Q: What does PBEsol on HSE06 geometries give for a vanadium dopant on a germanium site in rutile germanium dioxide (charge -1, spin 1, about D2h symmetry, nucleus: V with 6 O at 1.97 Å, part of the defect and with the most spin)?
A: The net spin on the atom (in its Voronoi cell) is 1.721 electrons.

Q: What does r2SCAN on HSE06 geometries give for Sc on Hf's site next to Sc on Hf's site in monoclinic HfO2 (P21/c) (charge -1, spin 1/2, about C1 symmetry, nucleus: Sc with 7 O at 2.06 to 2.26 Å, part of the defect, 2.14 Å from the atom with the most spin) (remark: this charge is never the stable one)?
A: The net spin on the atom (in its Voronoi cell) is -0.013 electrons.

Task: estimate the r2SCAN on HSE06 geometries result for rhodium at an interstitial site in 4H-silicon carbide (P63mc) (4H polytype, charge +1, spin 1, about C3v symmetry, nucleus: Si with 4 C at 1.86 to 1.95 Å and 1 Rh at 2.57 Å, 2.57 Å from the atom with the most spin, mean of 3 alike) (remark: the ground state is unsure).
Answer: net spin on the atom (in its Voronoi cell) 0.009 electrons

Task: estimate the DD-PBE0 on HSE06 geometries result for a tungsten dopant on a hafnium site adjacent to hydrogen at an interstitial site in HfZrO4 (HZO) (Pc) (polar orthorhombic phase, Hf and Zr in alternate (001) planes, charge +1, spin 1, about C1 symmetry, nucleus: Hf with 7 O at 2.04 to 2.26 Å, 3.48 Å from the atom with the most spin).
Answer: net spin on the atom (in its Voronoi cell) 0.004 electrons

Task: estimate the DD-PBE0 on HSE06 geometries result for a hafnium dopant on a zirconium site adjacent to a niobium dopant on a zirconium site in monoclinic zirconia (charge -1, spin 1, about C1 symmetry, nucleus: Nb with 7 O at 2.11 to 2.28 Å, part of the defect and with the most spin).
Answer: net spin on the atom (in its Voronoi cell) 1.448 electrons

Task: estimate the HSE result for a boron dopant on a silicon site adjacent to a silicon-on-nitrogen antisite in β-silicon nitride (charge +1, spin 1/2, on the N site with 3 Si at a mean 1.73 Å, about C1 symmetry, nucleus: Si with 4 N at 1.71 to 1.86 Å, 2.83 Å from the atom with the most spin).
Answer: net spin on the atom (in its Voronoi cell) 0.008 electrons, net s spin on the atom (in its PAW sphere) 0.002 electrons, net p spin on the atom (in its PAW sphere) 0.002 electrons and net d spin on the atom (in its PAW sphere) 0.001 electrons

Task: estimate the r2SCAN on HSE06 geometries result for a boron dopant on a silicon site adjacent to a vacant oxygen site in HfSiO4 (hafnium silicate) (I41/amd) (charge 0, spin 1/2, about Cs symmetry, nucleus: Hf with 7 O at 2.10 to 2.29 Å, 3.61 Å from the atom with the most spin).
Answer: net spin on the atom (in its Voronoi cell) 0.263 electrons

Task: estimate the r2SCAN on HSE06 geometries result for germanium on a lattice site adjacent to oxygen on a lattice site in diamond (carbon) (charge -1, spin 1/2, about C1 symmetry, nucleus: O with 1 C at 1.31 Å and 1 Ge at 1.71 Å, part of the defect, 1.88 Å from the atom with the most spin).
Answer: net spin on the atom (in its Voronoi cell) 0.091 electrons

Task: estimate the r2SCAN on HSE06 geometries result for a silicon dopant on a gallium site adjacent to hydrogen at an interstitial site in GaAs (gallium arsenide) (charge +1, spin 1/2, about C3v symmetry, nucleus: Ga with 4 As at 2.44 to 2.46 Å, 6.8 Å from the atom with the most spin, mean of 3 alike) (remark: this charge is never the stable one).
Answer: net spin on the atom (in its Voronoi cell) 0.008 electrons

Q: What does PBEsol on HSE06 geometries give for cobalt at an interstitial site in Ge (germanium) (at the measured lattice, charge +1, spin 1, about Td symmetry, nucleus: Ge with 4 Ge at 2.45 Å, 4.69 Å from the atom with the most spin, mean of 12 alike)?
A: The net spin on the atom (in its Voronoi cell) is 0.011 electrons.

Task: estimate the PBEsol on HSE06 geometries result for Sc on Al's site next to a vacancy of Al in wurtzite AlN (P63mc) (charge -1, spin 1, about Cs symmetry, nucleus: Sc with 5 N at 1.96 to 2.73 Å, part of the defect, 4.32 Å from the atom with the most spin).
Answer: net spin on the atom (in its Voronoi cell) 0.014 electrons

Q: What does DD-PBE0 on HSE06 geometries give for an indium-on-phosphorus antisite in InP (indium phosphide) (charge +2, spin 1, about C3v symmetry, nucleus: P with 4 In at 2.54 to 2.55 Å, 8.39 Å from the atom with the most spin, mean of 6 alike) (remark: the ground state is unsure)?
A: The net spin on the atom (in its Voronoi cell) is 0.015 electrons.